First-principles data

crystal & case & functional & remark & result \\
\hline
reaction of the SiO$_2$ model cluster Si(OSiH$_3$)F$_2$-OSiH$_3$ with HF$_2$⁻ and NH$_4$⁺ in water that breaks the Si–O bond & explicit solvation by 3 extra waters, 1 molar etchant in preassociated form, associative channel & r2SCAN-D4/SMD//B3LYP-D4 & this method missed its lab check & Gibbs energy barrier at 25 °C (largest rise from the reactants or any minimum reached first) 20.7 kJ/mol; log10 of the Eyring rate per bond in s⁻¹ (25 °C, 1 mol/L of preassociated etchant) 9.2 \\
rupture of the Si–N linkage of SiF$_3$–NHSiH$_3$ (a molecular model of silicon nitride) by HF and H$_3$O⁺ acting together in water & 3 additional explicit water molecules, 1 M preassociated etchant, alternative associative pathway, not the lowest path found & r2SCAN-D4/SMD//B3LYP-D4 & this method missed its lab check; rough, as a constrained structure stands in for a saddle; the vibrations don't confirm a saddle; a structure keeps a stray imaginary mode; ωB97M-V's Si-N barriers are far below those from measured etch rates & Gibbs energy barrier at 25 °C (largest rise from the reactants or any minimum reached first) 59.4 kJ/mol \\
aqueous Si-Si bond oxidation by H$_2$O$_2$ with added HCl in the Si(OH)$_3$-SiH$_3$ cluster used to model silicon & 3 extra waters included explicitly, relative to the preassociated etchant at 1 M, multistep oxidation path & LC-ωPBE-D3(BJ)/SMD//B3LYP-D4 & this method missed its lab check & Gibbs energy barrier at 25 °C (largest rise from the reactants or any minimum reached first) 107.0 kJ/mol; log10 of the Eyring rate per bond in s⁻¹ (25 °C, 1 mol/L of preassociated etchant) -6.0 \\
the aqueous cleavage of the Si-O bond of Si(OSiH3)2(OH)-OSiH3 (a cluster model of SiO2) by H2SO4 & 3 further explicit waters, etchant at 1 mol/L, its parts already together, associative path & ωB97M-V/C-PCM//B3LYP-D4 & this method missed its lab check & Gibbs energy barrier at 25 °C (largest rise from the reactants or any minimum reached first) 68.3 kJ/mol; log10 of the Eyring rate per bond in s⁻¹ (25 °C, 1 mol/L of preassociated etchant) 0.8 \\
silicon nitride Si-N hydrolysis (aqueous, H$_2$PO$_4$⁻-assisted, cluster model Si(NH$_2$)$_3$-NHSiH$_3$) & 1 M etchant, 3 more waters treated explicitly, associative channel & PBE0-D3(BJ)/SMD//B3LYP-D4 & this method missed its lab check; another path, with a much lower barrier, may be taken instead; ωB97M-V's Si-N barriers are far below those from measured etch rates & Gibbs energy barrier at 25 °C (largest rise from the reactants or any minimum reached first) 36.4 kJ/mol; log10 of the Eyring rate per bond in s⁻¹ (25 °C, 1 mol/L of etchant) 6.4 \\
the aqueous cleavage of the Si-H bond of SiH(SiH3)2-H (a cluster model of silicon) by water (helped by NH3) & 3 further explicit waters, etchant at 1 mol/L, associative path & PBE0-D3(BJ)/SMD//B3LYP-D4 & this method missed its lab check & Gibbs energy barrier at 25 °C (largest rise from the reactants or any minimum reached first) 83.7 kJ/mol; log10 of the Eyring rate per bond in s⁻¹ (25 °C, 1 mol/L of etchant) -1.9 \\
aqueous cleavage of the Si-O bond of Si(OH)2-O in the ring Si(OH)2O(Si(OH)2O)2 (a cluster model of strained SiO2) by HF2⁻ & 1 M etchant, 3 more waters treated explicitly, associative channel & LC-ωPBE-D3(BJ)/SMD//B3LYP-D4 & this method missed its lab check & Gibbs energy barrier at 25 °C (largest rise from the reactants or any minimum reached first) 49.2 kJ/mol; log10 of the Eyring rate per bond in s⁻¹ (25 °C, 1 mol/L of etchant) 4.2 \\
aqueous cleavage of the Si-F bond of Si(OH)3-F by HO2⁻ (keeping its O-O bond) & 1 M etchant, 3 more waters treated explicitly, associative channel & r2SCAN-D4/SMD//B3LYP-D4 & this method missed its lab check & Gibbs energy barrier at 25 °C (largest rise from the reactants or any minimum reached first) 33.2 kJ/mol; log10 of the Eyring rate per bond in s⁻¹ (25 °C, 1 mol/L of etchant) 7.0 \\
Si–Ge hydrolysis (cluster: Si(GeH$_3$)$_3$-GeH$_3$, model for: SiGe, reagent and solvent: water) & +3 explicit H2O, pure H2O, direct, no adduct & ωB97M-V/C-PCM//B3LYP-D4 & this method missed its lab check; rough, as its top isn't a saddle; ωB97M-V's barriers for Ge and SiGe are far above those from measured etch rates & Gibbs energy barrier at 25 °C (largest rise from the reactants or any minimum reached first) 164.9 kJ/mol; log10 of the Eyring rate per bond in s⁻¹ (25 °C, in pure water) -16.1 \\
the aqueous cleavage of the Si-O bond of SiF3-OSi(OH)F2 (a cluster model of SiO2) by HF with H3O⁺ & 3 further explicit waters, etchant at 1 mol/L, its parts already together, associative path & ωB97M-V/C-PCM//B3LYP-D4 & this method missed its lab check & Gibbs energy barrier at 25 °C (largest rise from the reactants or any minimum reached first) 57.7 kJ/mol; log10 of the Eyring rate per bond in s⁻¹ (25 °C, 1 mol/L of preassociated etchant) 2.7 \\
aqueous InF$_2$(H$_2$O)-OIn(OH)$_2$(H$_2$O) + F⁻ reaction (In–O cleavage, In$_2$O$_3$ cluster model) & 3 additional explicit waters, etchant concentration 1 mol/L, via initial coordination of the entering group to the metal & ωB97M-V/SMD//B3LYP-D4 & this method missed its lab check; the metal has fewer neighbors than in many solids, so may react far more easily than its film; the metal may hold too few waters; ωB97M-V's barriers on metals are below measured ones; forms with a further bridge, which can be much lower, were left out & Gibbs energy barrier at 25 °C (largest rise from the reactants or any minimum reached first) 53.2 kJ/mol; log10 of the Eyring rate per bond in s⁻¹ (25 °C, 1 mol/L of etchant) 3.5 \\
cleavage of the Ge–Ge bond in GeH$_2$(GeH$_3$)-GeH$_3$ (Ge cluster model) by HCl in aqueous solution & 3 additional explicit water molecules, 1 M preassociated etchant, direct pathway without adduct formation & ωB97M-V/SMD//B3LYP-D4 & this method missed its lab check; ωB97M-V's barriers for Ge and SiGe are far above those from measured etch rates & Gibbs energy barrier at 25 °C (largest rise from the reactants or any minimum reached first) 141.7 kJ/mol; log10 of the Eyring rate per bond in s⁻¹ (25 °C, 1 mol/L of preassociated etchant) -12.0 \\
hydrolysis of Si(OSiH$_3$)$_3$-NHSiH$_3$ (a SiON cluster model) at the Si-N bond by liquid water & extra explicit H2O: 3, medium: pure water, path: associative, not the lowest found & ωB97M-V/C-PCM//B3LYP-D4 & this method missed its lab check; ωB97M-V's Si-N barriers are far below those from measured etch rates & Gibbs energy barrier at 25 °C (largest rise from the reactants or any minimum reached first) 99.4 kJ/mol \\
Si–N hydrolysis (cluster: Si(CH$_2$SiH$_3$)(OH)$_2$-NHSiH$_3$, model for: SiCN, reagent and solvent: water) & extra explicit H2O: 3, medium: pure water, path: associative, not the lowest found & ωB97M-V/SMD//B3LYP-D4 & this method missed its lab check; ωB97M-V's Si-N barriers are far below those from measured etch rates & Gibbs energy barrier at 25 °C (largest rise from the reactants or any minimum reached first) 99.0 kJ/mol \\
HF-assisted hydrolysis of the B–F bond of [B(OH)$_3$-F]⁻ in aqueous solution & 3 further explicit waters, etchant at 1 mol/L, an alternative to the lowest path found, dissociative path & PBE0-D3(BJ)/SMD//B3LYP-D4 & this method missed its lab check & Gibbs energy barrier at 25 °C (largest rise from the reactants or any minimum reached first) 34.1 kJ/mol \\
Si-N bond scission by aqueous H$_3$PO$_4$ in Si(OH)$_3$-NHSiF$_3$ (a model cluster for Si3N4) & 1 M etchant, 3 more waters treated explicitly, associative channel & LC-ωPBE-D3(BJ)/SMD//B3LYP-D4 & this method missed its lab check; ωB97M-V's Si-N barriers are far below those from measured etch rates & Gibbs energy barrier at 25 °C (largest rise from the reactants or any minimum reached first) 65.1 kJ/mol; log10 of the Eyring rate per bond in s⁻¹ (25 °C, 1 mol/L of etchant) 1.4 \\
HF$_2$⁻ attack on a GeH$_2$(SiH$_3$)-OH cluster representing SiGe with Ge–O bond rupture in aqueous medium & 1 M etchant, 3 more waters treated explicitly, associative channel & ωB97M-V/SMD//B3LYP-D4 & this method missed its lab check & Gibbs energy barrier at 25 °C (largest rise from the reactants or any minimum reached first) 50.3 kJ/mol; log10 of the Eyring rate per bond in s⁻¹ (25 °C, 1 mol/L of etchant) 4.0; log10 of the second-order Eyring rate constant per bond in L mol⁻¹ s⁻¹ (25 °C, dilute limit) 4.0 \\
aqueous cleavage of the Si-O bond of Si(OH)3-OSO2OH (a cluster model of SiO2 in sulfuric acid) by water & extra explicit H2O: 3, medium: pure water, path: associative, not the lowest found & PBE0-D3(BJ)/SMD//B3LYP-D4 & this method missed its lab check & Gibbs energy barrier at 25 °C (largest rise from the reactants or any minimum reached first) 49.1 kJ/mol \\
ring opening of Si(OH)$_2$O(SiH$_2$O) (a cluster model for strained SiO$_2$) by H$_3$PO$_4$ in water at the Si–O bond of Si(OH)$_2$-O & 3 added explicit waters, c(etchant) = 1 mol/L, associative path instead of the lowest path located & r2SCAN-D4/SMD//B3LYP-D4 & this method missed its lab check & Gibbs energy barrier at 25 °C (largest rise from the reactants or any minimum reached first) 34.5 kJ/mol \\
aqueous oxidation of the Si-Si bond of Si(OSiH3)3-SiH3 (a cluster model of silicon under its native oxide) by H2O2 & 3 additional explicit water molecules, 1 M etchant, single-step oxidation & ωB97M-V/C-PCM//B3LYP-D4 & this method missed its lab check & Gibbs energy barrier at 25 °C (largest rise from the reactants or any minimum reached first) 122.7 kJ/mol; log10 of the Eyring rate per bond in s⁻¹ (25 °C, 1 mol/L of etchant) -8.7 \\
Si-Ge bond breaking by H2O, with assistance from H$_3$PO$_4$, in the water-solvated Si(GeH$_3$)(OH)$_2$-GeH$_3$ cluster model of SiGe & 1 M etchant, 3 more waters treated explicitly, associative channel & ωB97M-V/SMD//B3LYP-D4 & this method missed its lab check; ωB97M-V's barriers for Ge and SiGe are far above those from measured etch rates & Gibbs energy barrier at 25 °C (largest rise from the reactants or any minimum reached first) 86.0 kJ/mol; log10 of the Eyring rate per bond in s⁻¹ (25 °C, 1 mol/L of etchant) -2.3; log10 of the second-order Eyring rate constant per bond in L mol⁻¹ s⁻¹ (25 °C, dilute limit) -2.3 \\
Ge–Si hydrolysis (cluster: Ge(SiH$_3$)$_3$-SiH$_3$, model for: SiGe, reagent and solvent: water) & +3 explicit H2O, pure H2O, direct, no adduct, not the lowest path found & ωB97M-V/C-PCM//B3LYP-D4 & this method missed its lab check; ωB97M-V's barriers for Ge and SiGe are far above those from measured etch rates & Gibbs energy barrier at 25 °C (largest rise from the reactants or any minimum reached first) 233.5 kJ/mol \\
aqueous cleavage of the Si-O bond of SiF-O at a corner of the cage Si4O6, whose other corners bear H (a cluster model of SiO2) by OH⁻ & 1 M etchant, 3 more waters treated explicitly, associative channel & ωB97M-V/SMD//B3LYP-D4 & this method missed its lab check & Gibbs energy barrier at 25 °C (largest rise from the reactants or any minimum reached first) 38.7 kJ/mol; log10 of the Eyring rate per bond in s⁻¹ (25 °C, 1 mol/L of etchant) 6.0; log10 of the second-order Eyring rate constant per bond in L mol⁻¹ s⁻¹ (25 °C, dilute limit) 6.0 \\
Ge-Si oxidation reaction of GeH(GeH$_3$)(SiH$_3$)-SiH$_3$ (a molecular model of SiGe) with aqueous peroxyacetic acid & 3 additional explicit water molecules, 1 M etchant, single-step oxidation & LC-ωPBE-D3(BJ)/SMD//B3LYP-D4 & this method missed its lab check; ωB97M-V's barriers for Ge and SiGe are far above those from measured etch rates & Gibbs energy barrier at 25 °C (largest rise from the reactants or any minimum reached first) 128.1 kJ/mol; log10 of the Eyring rate per bond in s⁻¹ (25 °C, 1 mol/L of etchant) -9.6 \\